DFT results

[r²SCAN] Ta2NiH [I4/mcm]: calculated Eg = 0.0 eV
[r2SCAN+rVV10] ClCsHI [Pbcm]: calculated Eg = 4.5 eV
[DD-r2SCANH with spin-orbit coupling] Cl₃NaSn [Pna2₁]: calculated Eg = 5.2 eV
[DD-r2SCANH with spin-orbit coupling] CuZn2GaS4 [P-42m]: calculated Eg = 2.6 eV
[HSE06+D3] TlGaSe2 [I4/mcm]: calculated Eg = 0.8 eV; vs experiment: TlGaSe2 (monoclinic, C2/c): band gap = 1.95 eV (indirect)
[HSE] LiCl [Pm-3m]: calculated Eg = 5.8 eV; vs experiment: LiCl (phase not stated): band gap = 9.4 eV (minimum gap)
[HSE] BaHK₂Sb [P4/mmm]: calculated Eg = 1.1 eV
[r2SCAN+rVV10] Br₃GeRb [P2₁]: calculated Eg = 1.5 eV; vs experiment: Br3GeRb (perovskite): band gap = 2.74 eV